First-principles data

With r2SCAN ΔSCF on r2SCAN+rVV10 geometries, we obtain for a surface Pt atom (bonded to 9 Pt, and to Mo of the adsorbate; 0.1 Å above the adsorbate-free surface's top heavy atom) beside intact adsorbed MoO2Cl2 on bare Pt(111) (coverage 0.94 per nm²) (remark: its lab check passed, but had no case like this; partly dissociated, with a bond stretched by over 18%) a Pt 4f7/2 core-level binding energy (CLBE, Fermi-level reference, aligned to one measured peak) of 71.53 eV, a binding energy offset of the platinum 4f7/2 photoemission peak from the substrate's own peak of 0.46 eV, a ΔBE_initial(Pt 4f7/2) vs. substrate peak of 0.06 eV and a final-state component of the Pt 4f7/2 CLS (referenced to the substrate line) of 0.40 eV.